Simulation summary

compound	space group	case	theory	remark	result
Ge3Nb3N4O6	Amm2	-	r²SCAN	-	formation energy -1.42 eV per atom
NiSc	Pm-3m	-	HISS	-	computed band gap 0.00 eV
Hg4Zn2S3Te3	P3m1	-	r²SCAN	-	volume 28.4 Å³ per atom
TiSn2S3Se3	R3	uniaxially strained by +2% along [11-20]	HSE06+D3	-	lattice constant a 6.374 Å; lattice constant c 18.42 Å; density 4.694 g/cm³; mean distance to the nearest neighbour 2.515 Å; shortest distance from Se to its first shell of neighbours 2.634 Å; longest distance from Se to its first shell of neighbours 2.694 Å
TaSn4S8Se2	P3m1	-	DFT-LDA	-	density of states within about 0.4 eV of the Fermi level 0.179 states/eV per atom
MgSnO2	I4mm	-	RPA@r2SCAN	doubtful: it includes the strain energy of another functional's geometry	formation energy -2.05 eV per atom
CN	P-6m2	-	r²SCAN	-	density of states within about 0.2 eV of the Fermi level 0.158 states/eV per atom; mean Fermi velocity 12.89 10⁵ m/s; energy relative to the Pnnm structure 3031 meV/atom
La3Ni2Sn7	Cmmm	-	SevenNet-l3i5 (machine-learned potential)	-	formation energy -0.66 eV per atom
Li2RaSiSe4	I-42m	-	GGA-PBEsol	-	formation energy -1.20 eV per atom
In2Al4As3P3	P3m1	-0.75% isotropic strain within the (0001) plane	optPBE-vdW	-	mean electron effective mass 0.34 electron masses
Ta5VCoSb	Pmm2	-	SevenNet-l3i5 (machine-learned potential)	-	lowest optical phonon at the zone centre (negative if imaginary) 71.04 cm⁻¹
BaNi2Ga	P63/mmc	-	HSE	-	density of states within about 0.2 eV of the Fermi level 0.399 states/eV per atom